DFT results

[r2SCAN+U + spin-orbit coupling] BaNiF6 (space group R-3m), holes: Seebeck coefficient S at T = 600 K and doping concentration 1e+18 cm⁻³ = 792 μV K⁻¹, Seebeck coefficient S at T = 600 K and doping concentration 1e+19 cm⁻³ = 594 μV K⁻¹, Seebeck coefficient S at T = 600 K and doping concentration 1e+20 cm⁻³ = 396 μV K⁻¹, Seebeck coefficient S at T = 600 K and doping concentration 1e+21 cm⁻³ = 210 μV K⁻¹
[r²SCAN] BaPtGe3 (space group I4mm): ħω_p,a = 5.0 eV, ħω_p,c = 4.0 eV